First-principles data

Compound	Space group	System	Theory	Result
Ba4In3GaBi4	P3m1	-	DFT (r2SCAN)	V/N 37.0 Å^3/atom
RhGaSe3	P21/m, No. 11	two-dimensional crystal, 2 ML	HSE06+D3	VBM depth below vacuum 6.06 eV